monoclinic U₂LiK₃S₆ in C2/m, No. 12 by r2SCAN+rVV10 → mean Bader charge (K) 0.80 e, mean Bader charge (Li) 0.92 e, mean Bader charge (U) 2.10 e, mean Bader charge (S) -1.26 e
CuGa2AsS2 in I-4m2 by DFT-r2SCAN → bulk over shear modulus 1.95, longitudinal sound speed 5.32 km/s, transverse sound speed 2.94 km/s, mean sound speed 3.27 km/s, Debye temperature 359 K, minimum lattice thermal conductivity 0.85 W/(m K)
monoclinic Hf₄NS₅ in C2/m, No. 12 by DFT-r2SCAN → width of hyperbolic range 0.78 eV, mean interband ε2 from 800 to 2500 nm 3.0
monoclinic Au₂BaSbAs in P2₁/m, No. 11 by r2SCAN+rVV10 → permittivity at 633 nm (ε1) 3.9, permittivity at 633 nm (ε2) 11